First-principles data

Formula  Case  Method  Remark  Result
ferroelectric orthorhombic hafnium oxide  C–Sc complex (C(O)–Sc(Hf)), charge 0, spin 1/2, on the O site with 3 Hf at a mean 2.10 Å, about C1 symmetry, nucleus: Hf with 6 O at 2.08 to 2.31 Å and 1 C at 2.35 Å, 2.35 Å from the atom with the most spin  r2SCAN on HSE06 geometries  this charge is never the stable one; the electron may be partly the host's own  site spin magnetisation (Voronoi-cell integration) 0.060 electrons
clean β-Si₃N₄(101̄0) surface  C atom (bonded to 3 H and C; C-C 1.53 Å) of intact adsorbed ZnEt2, coverage 0.76 per nm²  r2SCAN ΔSCF on r2SCAN+rVV10 geometries  its lab check passed, but had no case like this; at best metastable, as a reacted form is lower  E_B(C 1s) (adsorbate-free surface E_vac = 0, calibrated to one experimental line) 289.10 eV